Calculated properties

ordered Hf0.5Zr0.5O2 in Pc, No. 7, nearest-neighbor C_O–H_i pair, on the O site with 1 Hf + 2 Zr neighbours at a mean 2.11 Å, net spin 0 μB at charge +1 and 1 μB at charge 0; HISS + one-dimensional multiphonon theory with HSE06 coupling (remark: a lower electronic state was found; one charge is never the lowest (negative U); the carrier changes its orbital on the way; one vibration describes it poorly; from an extrapolated curve; near or past the s-wave limit, so it only shows fast capture; such values missed their lab check badly, and real capture can be far faster); electron capture cross-section σ_n at 300 K via direct multiphonon emission, defect charge q = +1 before capture: 1e-14 cm²
cubic Sc2O3, N_O center, net spin 1 μB at charge +4 and 2 μB at charge +3, in a metastable form at charge +3; r2SCAN + one-dimensional multiphonon theory with HSE06 coupling (remark: it has rearranged away from the named sites; one charge is never the lowest (negative U); a lower electronic state was found; from an extrapolated curve; other routes probably dominate; such values missed their lab check badly, and real capture can be far faster); electron capture cross-section σ_n at 300 K via direct multiphonon emission, defect charge q = +4 before capture: 2.1e-15 cm²
GaAs, nearest-neighbor Zn_Ga–Va_As pair, net spin 1 μB at charge +1 and 0 μB at charge 0, in a metastable form at charge 0; HSE06 + one-dimensional multiphonon theory (remark: one charge is never the lowest (negative U); one vibration describes it poorly; such values missed their lab check badly, and real capture can be far faster); direct multiphonon hole capture cross-section at 300 K, charge state 0: 1.1e-17 cm²; direct multiphonon hole capture cross-section at 150 K, charge state 0: 2.3e-20 cm²; direct multiphonon hole capture cross-section at 450 K, charge state 0: 7.6e-17 cm²; hole trapping coefficient at 300 K via direct multiphonon emission, trap charge state 0 prior to capture: 1.7e-10 cm³/s; local Arrhenius activation energy of the cross-section for capturing a hole at charge 0, near 300 K: 0.15 eV
monoclinic ZrO2, As_Zr center, net spin 0 μB at charge +1 and 1 μB at charge 0; HSE06 + one-dimensional multiphonon theory (remark: one charge is never the lowest (negative U); one vibration describes it poorly; the host also self-traps holes; depends on where the coupling is taken; such values missed their lab check badly, and real capture can be far faster); direct multiphonon hole capture cross-section at 300 K, charge state 0: 2.2e-17 cm²; direct multiphonon hole capture cross-section at 150 K, charge state 0: 1.4e-17 cm²; direct multiphonon hole capture cross-section at 450 K, charge state 0: 3.8e-17 cm²; hole trapping coefficient at 300 K via direct multiphonon emission, trap charge state 0 prior to capture: 1.4e-10 cm³/s; local Arrhenius activation energy of the cross-section for capturing a hole at charge 0, near 300 K: 0.03 eV
GaP, Cu_Ga center, net spin 2 μB at charge 0 and 1 μB at charge -1; r2SCAN + one-dimensional multiphonon theory with HSE06 coupling (remark: from an extrapolated curve; other routes probably dominate; such values missed their lab check badly, and real capture can be far faster); direct multiphonon hole capture cross-section at 300 K, charge state -1: 7.3e-15 cm²
zinc-blende Si0.5Ge0.5, nearest-neighbor P_Si–Va_Si pair, an ordered alloy, net spin 2 μB at charge -1 and 1 μB at charge -2; DD-r2SCAN + one-dimensional multiphonon theory with HSE06 coupling (remark: the same atoms are lower as another defect; the spin is unsure; from an extrapolated curve; such values missed their lab check badly, and real capture can be far faster); electron capture cross-section σ_n at 300 K via direct multiphonon emission, defect charge q = -1 before capture: 2.8e-16 cm²
4H-SiC in P63mc, No. 186, nearest-neighbor Si_C–H_i pair, on the quasi-cubic site of C, net spin 0 μB at charge +1 and 1 μB at charge 0, in a metastable form at charge 0; HISS + one-dimensional multiphonon theory with HSE06 coupling (remark: one charge is never the lowest (negative U); other routes probably dominate; such values missed their lab check badly, and real capture can be far faster); direct multiphonon hole capture cross-section at 300 K, charge state 0: 1.1e-21 cm²
monoclinic HfO2 in P21/c, interstitial W, net spin 1 μB at charge -3 and 0 μB at charge -4; DD-r2SCAN + one-dimensional multiphonon theory with HSE06 coupling (remark: one charge is never the lowest (negative U); the repulsion is overstated; such values missed their lab check badly, and real capture can be far faster); electron capture cross-section σ_n at 300 K via direct multiphonon emission, defect charge q = -3 before capture: 1.8e-21 cm²